First-principles data

We ran DFT-PBEsol on PbVO₂ in R3̄m, No. 166 (+3% uniaxial deformation along [11̄00]) and found that its DOS within ~0.2 eV of EF is 0.819 states/eV per atom, its average Fermi velocity is 2.389 10⁵ m/s, its electron spin polarization in an energy window around EF is 88.78 %, its largest local spin magnetic moment μ_spin is 1.480 μ_B and its uniaxial stress σ (positive in tension) is 1.781 GPa.

When Pb2ZrNbO6 in R3m is calculated with DFT-PBEsol (remark: without LO-TO splitting), the maximum zone-center phonon frequency (no LO-TO splitting) is 763 1/cm.

We ran DFT-HSE06 on Ni₃La₄O₈ in I4/mmm, No. 139 and found that its calculated bandgap energy is 0.00 eV.

When Cs₂SI₂Cl₂Br₂ in Fmmm, No. 69 is calculated with DFT-PBEsol, the bulk modulus K is 16 GPa.